Compound, Space group, System, Theory, Remark, Surface energy [J/m²], experiment
(10-10) δ-AuSn surface, "P63/mmc, No. 194", 15.0 Å film, DFT (LDA), doubtful: it includes the strain energy of another functional's geometry, 0.90, -
(0001) α-quartz silica surface, "P3121, No. 152", 9.1 Å film, PET-OMAD-S (machine-learned potential), -, 2.34, "SiO2 (quartz, P3121): mean surface energy 0.78 J/m² (powder)"
(100) tetragonal hafnium oxide surface, -, 5.4 Å film, DFT-r2SCAN, -, 2.01, -
Ru3Ag, P4/mmm, "(110) surface, 7.6 Å film", DFT-PBEsol, -, 2.50, -
(100) Ni2GeSi surface, "P21, No. 4", 18.2 Å film, DFT-r2SCAN, -, 0.56, -
zinc selenide (ZnSe), -, "(110) facet, 7.9 Å film", DFT (LDA), -, 0.52, "surface energy 0.6 J/m² ((110) face, fracture energy, fracture experiments)"
nickel (Ni), -, "(111) facet, 14.0 Å film", DFT-PBEsol, -, 2.31, Ni (Fm-3m): mean surface energy 2.28 J/m² (crystal-vapor)
Sc2O3, P-3m1, "(0001) surface, 5.6 Å film", DFT-PBE, doubtful: it includes the strain energy of another functional's geometry, 0.35, -
MoIr3, Pm-3m, "(111) surface, 4.4 Å film", DFT-PBEsol, -, 2.62, -
(10-10) Mn3Ni6InGa2 surface, "P-3m1, No. 164", 3.6 Å film, DFT-PBE, -, 1.70, -
(110) AgO4I surface, "I-42m, No. 121", 7.4 Å film, DFT-PBE, -, 0.06, -
alpha-CsCl, Pm-3m, "(110) surface, 14.4 Å film", DFT-PBEsol, -, 0.17, -
rock-salt ScN, Fm-3m, "(001) surface, 6.8 Å film", DFT-PBE, -, 1.19, -
CuTlSe2, I-42d, "(110) surface, 6.2 Å film", DFT-PBE, doubtful: it includes the strain energy of another functional's geometry, 0.36, -
(001) tetragonal tungsten disilicide surface, -, 15.6 Å film, r2SCAN+SOC, doubtful: it includes the strain energy of another functional's geometry, 2.67, -
(110) chalcopyrite silver indium selenide surface, "I-42d, No. 122", 6.6 Å film, LAK, doubtful: it includes the strain energy of another functional's geometry, 0.40, -